La3B2C2O2 (No. 12) by MACE-MPA-0 (machine-learned potential) => bulk elastic modulus 97 GPa
Cr3W6Re2 intermetallic (No. 12) by PBEsol => bulk elastic modulus 317 GPa
Pd4Ag3Sn2 intermetallic (No. 12) by PET-OMat-S (machine-learned potential) => bulk elastic modulus 117 GPa
Hf6ZnBi2 intermetallic (No. 189) by PBEsol => bulk elastic modulus 117 GPa
Fe2NiSn intermetallic (No. 123) by MACE-MPA-0 (machine-learned potential) => bulk elastic modulus 145 GPa
ZrV2S (zirconium vanadium sulfide) (No. 63) by PBEsol => bulk elastic modulus 184 GPa
MnPtPd2 intermetallic (No. 123) by LDA => bulk elastic modulus 225 GPa
CrNi8 (I4/mmm) by MEAM (force field) => bulk elastic modulus 186 GPa
Al3Te4 (aluminum telluride) (No. 12) by PET-OMat-S (machine-learned potential) => bulk elastic modulus 39 GPa
CoPd4In intermetallic (No. 65) by PBEsol => bulk elastic modulus 179 GPa
Gd3In5O12 (gadolinium indium oxide) (No. 230) by PBEsol => bulk elastic modulus 137 GPa
WRh4 (I4/m) by SevenNet-l3i5 (machine-learned potential) => bulk elastic modulus 272 GPa
CaCoNiSn2 intermetallic (No. 119) by LDA => bulk elastic modulus 88 GPa
MnFe4Ni15 intermetallic (No. 123) by MEAM (force field) => bulk elastic modulus 183 GPa
TiWPt2Si4 (titanium tungsten platinum silicide) (No. 10) by PET-OMat-S (machine-learned potential) => bulk elastic modulus 165 GPa
NaZnSeH (R-3m) by PET-OMAD-S (machine-learned potential) => bulk elastic modulus 34 GPa
Ti2Fe2Co2AlGa (No. 115) by MACE-MPA-0 (machine-learned potential) => bulk elastic modulus 187 GPa
Ti6CoPd (I4/mmm) by r2SCAN => bulk elastic modulus 140 GPa
LiSr2AgP2 (lithium strontium silver phosphide) (No. 187), constrained to the LiBa2AgP2 lattice by SevenNet-0 (machine-learned potential) => bulk elastic modulus 26 GPa
LaNiGaSi (Cmcm) by PBEsol => bulk elastic modulus 103 GPa
Ru2Pt7 intermetallic (No. 162) by PBEsol => bulk elastic modulus 300 GPa
AgPSe2 (R-3m) by MACE-MPA-0 (machine-learned potential) => bulk elastic modulus 60 GPa
Mg2Pt4AlGa3 intermetallic (No. 15) by PET-OMAD-S (machine-learned potential) => bulk elastic modulus 123 GPa
Pd2AuSn intermetallic (No. 47) by PET-MAD-S 1.6 (machine-learned potential) => bulk elastic modulus 124 GPa